{"compound": "InMnBa2Se5", "space_group": "Cmc21", "method": "r2SCAN+rVV10", "Ba 5d partial density of states at the Fermi level per eV per Ba atom": 0.038, "Mn 3d partial density of states at the Fermi level per eV per Mn atom": 0.51, "In 5s partial density of states at the Fermi level per eV per In atom": 0.005, "In 5p partial density of states at the Fermi level per eV per In atom": 0.009, "Se 4p partial density of states at the Fermi level per eV per Se atom": 0.39}